transition-state theory on r2SCAN+rVV10 (no better than guessing on published processes) gives the initial uptake of RuO4 after the inhibitor pivalic acid (100 Pa; a layer with a one-molecule gap in each cell wherever it stays) on bare TiN(100) vs. amorphous SiO2 (4.1 OH nm⁻²) (precursor partial pressure 10 Pa) (remark: this method missed its lab check on sticking probabilities; first steps on ideal surfaces, not a film's selectivity; one patch of a glass that a learned potential made; the slab has a lower form; this approach missed its lab check on selectivity; uptake on TiN(100) is rough) a lg of the uptake rate on TiN(100) relative to that on SiO2, at 150 °C of 12.9 and a lg of the uptake rate on TiN(100) relative to that on SiO2, at 250 °C of 11.1.